Computed values

- ZrHf2GeO8 (I-42m), (001) facet: r²SCAN+rVV10 surface formation energy 1.61 J/m2